Relaxed structures from a DFT study of SiClN(CH3)2 adsorbed on Si-terminated HfSi(210) (axes b < c < a)

They can include metastable forms and reference structures, such as a clean host or a free molecule. Learned potentials proposed many of the starting structures, and made any amorphous part.

A slab (C2ClH6Hf24NSi25), relaxed in rev-vdW-DF2 with the first 20 atoms held:
59
Lattice="11.48 0 0 -4.7718 9.3161 0 0 0 25" pbc="T T F"
Si 0.788 1.233 6
Si 4.815 4.577 6
Si -1.598 5.891 6
Si 2.429 9.235 6
Hf 9.566 1.217 6.156
Hf 3.223 2.393 6.156
Hf 7.18 5.875 6.156
Hf 0.837 7.051 6.156
Hf 6.514 2.595 6.669
Hf 0.172 3.771 6.669
Hf 4.129 7.253 6.669
Hf -2.214 8.428 6.669
Si 4.923 0.411 6.825
Si 8.95 3.754 6.825
Si 2.537 5.069 6.825
Si 6.564 8.412 6.825
Si 2.329 3.303 8.543
Si 7.395 4.618 8.543
Si -0.057 7.961 8.543
Si 5.009 9.276 8.543
Hf 4.686 4.625 8.739
Hf 0.74 1.114 8.756
Hf -1.648 5.763 8.765
Hf 2.298 9.277 8.755
Hf 4.031 1.339 9.233
Hf 9.188 2.475 9.24
Hf 1.644 5.997 9.245
Hf 6.783 7.136 9.263
Si -2.315 8.418 9.348
Si 6.455 2.534 9.354
Si 0.077 3.764 9.357
Si 4.063 7.184 9.389
Hf 2.242 3.354 11.174
Hf 7.379 4.517 11.229
Hf -0.142 8.014 11.181
Hf 4.955 9.239 11.171
Si -0.146 2.095 11.338
Si 4.937 3.336 11.262
Si -2.52 6.764 11.329
Si 2.563 7.986 11.346
Hf 1.633 0.142 11.615
Hf 6.752 1.251 11.621
Hf -0.802 4.757 11.64
Hf 4.356 5.907 11.794
Si 6.671 7.371 12.031
Si 4.02 1.225 12.058
Si 9.053 2.54 12.064
Si 1.591 5.856 12.066
Si 6.705 5.475 13.586
N 4.912 5.578 14.049
H 4.798 3.455 14.191
H 4.814 7.682 14.386
H 3.334 4.322 14.728
C 4.436 4.343 14.724
C 4.468 6.748 14.85
H 3.367 6.757 14.903
Cl 7.697 6.093 15.357
H 4.801 4.316 15.766
H 4.878 6.692 15.873

A slab (C2ClH6Hf24NSi25), relaxed in rev-vdW-DF2 with the first 20 atoms held:
59
Lattice="11.48 0 0 -4.7718 9.3161 0 0 0 25" pbc="T T F"
Si 0.788 1.233 6
Si 4.815 4.577 6
Si -1.598 5.891 6
Si 2.429 9.235 6
Hf 9.566 1.217 6.156
Hf 3.223 2.393 6.156
Hf 7.18 5.875 6.156
Hf 0.837 7.051 6.156
Hf 6.514 2.595 6.669
Hf 0.172 3.771 6.669
Hf 4.129 7.253 6.669
Hf -2.214 8.428 6.669
Si 4.923 0.411 6.825
Si 8.95 3.754 6.825
Si 2.537 5.069 6.825
Si 6.564 8.412 6.825
Si 2.329 3.303 8.543
Si 7.395 4.618 8.543
Si -0.057 7.961 8.543
Si 5.009 9.276 8.543
Hf 4.684 4.621 8.742
Hf 0.737 1.109 8.757
Hf -1.647 5.766 8.764
Hf 2.301 9.273 8.754
Hf 4.031 1.337 9.232
Hf 1.653 5.994 9.246
Si 6.449 2.529 9.348
Hf 9.175 2.486 9.255
Hf 6.788 7.141 9.252
Si -2.312 8.419 9.346
Si 0.07 3.761 9.357
Si 4.073 7.183 9.39
Hf 2.226 3.327 11.219
Hf 7.378 4.53 11.185
Hf -0.157 8.036 11.171
Hf 4.99 9.193 11.191
Si -0.164 2.072 11.349
Si 4.956 3.32 11.268
Si -2.528 6.741 11.344
Si 2.581 8.017 11.323
Hf 1.599 0.092 11.628
Hf 6.731 1.252 11.618
Hf -0.82 4.729 11.647
Hf 4.357 5.898 11.781
Si 4.006 1.192 12.047
Si 1.513 5.966 11.991
Si 9.03 2.534 12.079
Si 6.671 7.213 12.062
Si 2.477 4.431 13.575
N 4.001 5.367 14.047
H 5.101 3.549 14.193
H 3.073 7.258 14.373
C 5.008 4.508 14.721
H 5.99 5.009 14.712
C 3.823 6.607 14.844
H 4.782 7.146 14.901
Cl 1.289 4.536 15.342
H 4.71 4.317 15.768
H 3.484 6.363 15.865

A slab (C2ClH6Hf24NSi25), relaxed in rev-vdW-DF2 with the first 20 atoms held:
59
Lattice="11.48 0 0 -4.7718 9.3161 0 0 0 25" pbc="T T F"
Si 0.788 1.233 6
Si 4.815 4.577 6
Si -1.598 5.891 6
Si 2.429 9.235 6
Hf 9.566 1.217 6.156
Hf 3.223 2.393 6.156
Hf 7.18 5.875 6.156
Hf 0.837 7.051 6.156
Hf 6.514 2.595 6.669
Hf 0.172 3.771 6.669
Hf 4.129 7.253 6.669
Hf -2.214 8.428 6.669
Si 4.923 0.411 6.825
Si 8.95 3.754 6.825
Si 2.537 5.069 6.825
Si 6.564 8.412 6.825
Si 2.329 3.303 8.543
Si 7.395 4.618 8.543
Si -0.057 7.961 8.543
Si 5.009 9.276 8.543
Hf 0.734 1.116 8.749
Hf 4.691 4.624 8.768
Hf -1.65 5.77 8.755
Hf 2.305 9.267 8.768
Hf 4.021 1.333 9.205
Hf 9.181 2.474 9.24
Hf 6.79 7.145 9.233
Si 0.071 3.767 9.345
Hf 1.646 6.005 9.251
Si -2.317 8.42 9.337
Si 6.465 2.512 9.396
Si 4.07 7.184 9.412
Si 4.9 3.314 11.221
Hf 2.218 3.35 11.17
Hf 7.384 4.545 11.204
Hf -0.144 8.018 11.174
Hf 4.973 9.215 11.193
Si -0.148 2.09 11.332
Si -2.525 6.763 11.339
Si 2.567 7.999 11.389
Hf 1.576 0.098 11.601
Hf -0.797 4.756 11.625
Hf 6.723 1.277 11.778
Hf 4.357 5.857 11.81
Si 3.936 1.206 11.988
Si 9.08 2.541 12.046
Si 6.656 7.261 11.987
Si 1.577 5.875 12.071
Si 6.238 4.131 13.426
H 3.375 3.333 14.018
N 4.734 4.977 14.075
Cl 6.198 2.036 14.355
C 3.654 4.163 14.682
H 5.972 6.61 14.678
H 2.769 4.796 14.85
C 5.082 6.07 15.026
H 4.241 6.782 15.082
H 3.987 3.743 15.648
H 5.271 5.663 16.034

A slab (C2ClH6Hf24NSi25), relaxed in rev-vdW-DF2 with the first 20 atoms held:
59
Lattice="11.48 0 0 -4.7718 9.3161 0 0 0 25" pbc="T T F"
Si 0.788 1.233 6
Si 4.815 4.577 6
Si -1.598 5.891 6
Si 2.429 9.235 6
Hf 9.566 1.217 6.156
Hf 3.223 2.393 6.156
Hf 7.18 5.875 6.156
Hf 0.837 7.051 6.156
Hf 6.514 2.595 6.669
Hf 0.172 3.771 6.669
Hf 4.129 7.253 6.669
Hf -2.214 8.428 6.669
Si 4.923 0.411 6.825
Si 8.95 3.754 6.825
Si 2.537 5.069 6.825
Si 6.564 8.412 6.825
Si 2.329 3.303 8.543
Si 7.395 4.618 8.543
Si -0.057 7.961 8.543
Si 5.009 9.276 8.543
Hf -1.652 5.773 8.747
Hf 0.736 1.113 8.755
Hf 4.69 4.604 8.764
Hf 2.307 9.282 8.762
Hf 9.173 2.49 9.241
Hf 1.639 5.993 9.203
Hf 6.795 7.133 9.23
Hf 4.032 1.345 9.252
Si 0.069 3.762 9.337
Si -2.315 8.423 9.343
Si 6.455 2.525 9.414
Si 4.077 7.167 9.406
Hf 2.236 3.355 11.175
Hf 7.356 4.555 11.193
Hf -0.175 8.01 11.172
Si 2.506 7.967 11.222
Hf 4.987 9.204 11.207
Si -0.148 2.104 11.338
Si -2.532 6.747 11.327
Si 4.946 3.343 11.398
Hf 1.585 0.099 11.618
Hf -0.822 4.75 11.6
Hf 6.744 1.21 11.796
Hf 4.313 5.937 11.809
Si 9.038 2.595 12.019
Si 1.538 5.86 11.972
Si 6.685 7.198 11.997
Si 3.958 1.215 12.068
Si 4.033 8.486 13.439
N 3.976 6.785 14.151
Cl 6.962 0.225 14.32
H 1.86 6.624 14.405
H 6.071 6.96 14.572
C 2.786 6.369 14.934
C 5.168 6.514 15.009
H 2.809 5.28 15.091
H 5.322 5.425 15.082
H 2.784 6.874 15.916
H 5.015 6.922 16.022

A slab (C2ClH6Hf24NSi25), relaxed in rev-vdW-DF2 with the first 20 atoms held:
59
Lattice="11.48 0 0 -4.7718 9.3161 0 0 0 25" pbc="T T F"
Si 0.788 1.233 6
Si 4.815 4.577 6
Si -1.598 5.891 6
Si 2.429 9.235 6
Hf 9.566 1.217 6.156
Hf 3.223 2.393 6.156
Hf 7.18 5.875 6.156
Hf 0.837 7.051 6.156
Hf 6.514 2.595 6.669
Hf 0.172 3.771 6.669
Hf 4.129 7.253 6.669
Hf -2.214 8.428 6.669
Si 4.923 0.411 6.825
Si 8.95 3.754 6.825
Si 2.537 5.069 6.825
Si 6.564 8.412 6.825
Si 2.329 3.303 8.543
Si 7.395 4.618 8.543
Si -0.057 7.961 8.543
Si 5.009 9.276 8.543
Hf 2.303 9.269 8.747
Hf 0.746 1.103 8.754
Hf 4.682 4.612 8.758
Hf -1.646 5.763 8.767
Hf 4.023 1.337 9.249
Hf 9.183 2.488 9.243
Hf 1.64 6.01 9.233
Si 6.452 2.521 9.347
Hf 6.794 7.145 9.251
Si 0.084 3.759 9.354
Si 4.069 7.181 9.359
Si -2.31 8.413 9.384
Hf 2.233 3.353 11.217
Hf 7.384 4.517 11.187
Hf -0.129 7.946 11.171
Hf 4.999 9.179 11.184
Si -0.148 2.063 11.289
Si 4.976 3.307 11.325
Si 2.579 7.973 11.336
Si -2.534 6.728 11.361
Hf 6.796 1.244 11.608
Hf -0.786 4.747 11.636
Hf 4.357 5.885 11.627
Hf 1.6 0.082 11.77
Si 4.12 1.109 12.013
Si 9.076 2.54 12.071
Si 1.607 5.873 12.058
Si 6.646 7.177 12.06
Si 2.682 2.451 13.617
Cl 1.504 0.618 14.337
H 3.653 4.792 14.648
H 5.296 4.081 14.786
N 3.671 2.713 15.012
C 4.258 4.038 15.177
H 5.438 1.592 15.353
H 3.907 0.705 15.609
C 4.398 1.679 15.73
H 4.283 4.312 16.246
H 4.443 1.918 16.806
